Computed values

| Crystal | Space group | Theory | Mean Bader charge (La) [e] | Mean Bader charge (Ir) [e] | Mean Bader charge (In) [e] |
|---|---|---|---|---|---|
| InIrLa₄ | C2/c, No. 15 | r2SCAN meta-GGA | 0.90 | -1.83 | -1.77 |